Zr3InN (space group Cmcm) / HSE06 hybrid DFT / density of electronic states g(E) within roughly 0.4 eV on either side of the Fermi level 0.412 states/eV per atom